Crystal & Space group & Functional & Result \\
\hline
Ag3NpCl7 & Cm & HSE & calculated minimum vertical gap between the valence and conduction bands 2.28 eV \\
hexagonal Al6IrSi2 & P-62m, #189 & r²SCAN & density of states at the Fermi energy including spin-orbit interaction 0.18 per eV per atom; cohesive energy including spin-orbit coupling 4.40 eV/atom \\